SnF4(001) slab, ligand transfer F* + BCl3 → Cl* + BFCl2, which hands Cl to a top Sn atom (originally bonded to 6 F; already with 2 Cl in place of as many F), 1.65 nm² surface cell
functional: rev-vdW-DF2//r2SCAN+rVV10
remark: not checked against measurements; includes a rearrangement after desorption; the product has a lower form
reaction energy of the product desorption step: -0.30 eV

W at a Σ = 13 (431)[-111] symmetric tilt GB in face-centred cubic Cu, area per solute atom of 0.98 nm²
functional: RPBE
remark: only its sign in r2SCAN was checked against measurements
change in ideal work of separation per segregant atom, Rice-Wang thermodynamic model, segregant at its most favourable site on either fracture surface (negative if embrittling): -0.12 eV